| formula | symmetry | system | functional | remark | result |
|---|---|---|---|---|---|
| K2SrCdBiSb | I212121 | on the lattice of K2CaCdBiSb | GGA-PBEsol | - | mean nearest-neighbor separation 3.239 Å; average distance from the Sr site to its 12 nearest neighbors 3.504 Å |
| alpha-quartz SiO2 | P3221 | +6.75% shear strain between [1-100] and [0001] | HSE | - | mean nearest-neighbor separation 1.606 Å; minimum first-shell distance around O 1.597 Å; longest O bond length in the first coordination shell 1.618 Å |
| BC8 silicon | - | +2.4% uniaxial deformation along [111], cell otherwise fixed | r²SCAN | - | mean nearest-neighbor separation 2.324 Å; minimum first-shell distance around Si 2.322 Å; longest Si bond length in the first coordination shell 2.423 Å |
| SiCN2 | Pmn2_1 | (001) plane strained biaxially by +3%, remaining dimensions unchanged | r²SCAN | - | mean nearest-neighbor separation 1.561 Å; minimum first-shell distance around C 1.472 Å; longest C bond length in the first coordination shell 1.601 Å |
| Mg2As2S4BrCl | Cm | lattice fixed to that of Mg2Sb2S4BrCl | r²SCAN | - | mean nearest-neighbor separation 2.409 Å; mean distance between the As site and its first-shell neighbors 2.551 Å |
| Mg2PN3 | Cmc2_1 | (100) plane strained biaxially by +2%, remaining dimensions unchanged | r²SCAN | - | mean nearest-neighbor separation 1.790 Å; minimum first-shell distance around N 1.623 Å; longest N bond length in the first coordination shell 1.708 Å |
| h-boron nitride | - | +1.5% [1-100]/[0001] shear strain | r2SCAN+rVV10 | - | mean nearest-neighbor separation 1.444 Å; minimum first-shell distance around B 1.444 Å; longest B bond length in the first coordination shell 1.444 Å |
| Al2Ga3P5 | Imm2 | lattice fixed to that of Ga3Al2As5 | r²SCAN | - | mean nearest-neighbor separation 2.453 Å; average distance from the P site to its 4 nearest neighbors 2.456 Å |
| GaSc3N4 | C2/m | lattice fixed to that of Sc3InN4 | r²SCAN | - | mean nearest-neighbor separation 2.249 Å; average distance from the Ga site to its 6 nearest neighbors 2.251 Å |
| Sn2Si3C3 | Pm | lattice fixed to that of Ge2Si3C3 | r²SCAN | - | mean nearest-neighbor separation 1.863 Å; mean distance between the Sn site and its first-shell neighbors 2.209 Å |
| HSbS2 | C2/m | (010) plane strained biaxially by +2.4%, remaining dimensions unchanged | r2SCAN+D3(BJ) | - | mean nearest-neighbor separation 1.888 Å; minimum first-shell distance around H 1.351 Å; longest H bond length in the first coordination shell 1.351 Å |
| Ni5Ta | F-43m | +2.4% uniaxial deformation along [111], cell otherwise fixed | r²SCAN | - | mean nearest-neighbor separation 2.436 Å; minimum first-shell distance around Ta 2.703 Å; longest Ta bond length in the first coordination shell 2.899 Å |
| Al2In3As5 | I-4m2 | lattice fixed to that of In3Al2P5 | r²SCAN | - | mean nearest-neighbor separation 2.464 Å; average distance from the As site to its 4 nearest neighbors 2.482 Å |
| GaIrTiMg | F-43m | +2% uniaxial deformation along [111], cell otherwise fixed | HSE | - | mean nearest-neighbor separation 2.683 Å; minimum first-shell distance around Ti 2.679 Å; longest Ti bond length in the first coordination shell 2.757 Å |
| AlIn2 | C2/m | lattice fixed to that of In2Sn | GGA-PBEsol | - | mean nearest-neighbor separation 3.140 Å; average distance from the Al site to its 12 nearest neighbors 3.287 Å |
| Al3Ni2Y | P6/mmm | lattice fixed to that of YPd2Al3 | r²SCAN | - | mean nearest-neighbor separation 2.691 Å; average distance from the Ni site to its 6 nearest neighbors 2.610 Å |
| Ti2PbO5 | Pmmn | lattice fixed to that of CaTi2O5 | GGA-PBEsol | - | mean nearest-neighbor separation 1.893 Å; average distance from the Pb site to its 8 nearest neighbors 2.575 Å |
| rock-salt ZrC | Fm-3m | +2% uniaxial strain along [111], other dimensions held | r²SCAN | - | mean nearest-neighbor separation 2.372 Å; minimum first-shell distance around C 2.372 Å; longest C bond length in the first coordination shell 2.372 Å |
| TlRb2I3 | Immm | (001) plane strained biaxially by +1.5%, remaining dimensions unchanged | HSE | - | mean nearest-neighbor separation 3.660 Å; minimum first-shell distance around Tl 3.621 Å; longest Tl bond length in the first coordination shell 3.719 Å |
| β′-molybdenum trioxide | - | +4.5% [010]/[001] shear strain | r²SCAN | doubtful: the cell may not be fully relaxed | mean nearest-neighbor separation 1.760 Å |
| rubidium hexafluorotantalate | Fm-3m | +2% uniaxial deformation along [001], cell otherwise fixed | r²SCAN | - | mean nearest-neighbor separation 2.021 Å; minimum first-shell distance around Ta 1.908 Å; longest Ta bond length in the first coordination shell 1.908 Å |
| indium vanadate | Cmcm | +1.6% uniaxial deformation along [100], cell otherwise fixed | r²SCAN | - | mean nearest-neighbor separation 1.780 Å; minimum first-shell distance around V 1.659 Å; longest V bond length in the first coordination shell 1.782 Å |
| In2Al3As3Bi2 | Imm2 | lattice fixed to that of In2Al3As3Sb2 | r²SCAN | - | mean nearest-neighbor separation 2.568 Å; average distance from the Bi site to its 4 nearest neighbors 2.742 Å |
| ZnAg2SiO4 | Pc | (001) plane strained biaxially by +3%, remaining dimensions unchanged | HSE | - | mean nearest-neighbor separation 1.879 Å; minimum first-shell distance around O 1.646 Å; longest O bond length in the first coordination shell 1.655 Å |